[r2SCAN+rVV10] methylated amorphous SiO2 (a model of SiOCH), with 2.8 Si-CH3 and 1.4 OH per nm², (dimethylamino)dimethyl(3,3,3-trifluoropropyl)silane adsorbed, 1.45 nm² cell (remark: one patch of a glass that a learned potential made; the slab may have a lower form): shortest distance from the molecule's N to the surface's H = 1.65 Å, net charge of the adsorbed molecule by Bader charge analysis = 0.07 e
[r2SCAN+rVV10] β-Si3N4(0001) with 6.0 OH and 6.0 NH per nm², tetrakis(ethylmethylamido)hafnium adsorbed, 1.50 nm² cell (remark: the slab has a lower form): shortest distance from the molecule's N to the surface's H = 1.57 Å, Δd_max(Hf–N)/d0 upon adsorption = 4 %, net charge of the adsorbed molecule by Bader charge analysis = 0.13 e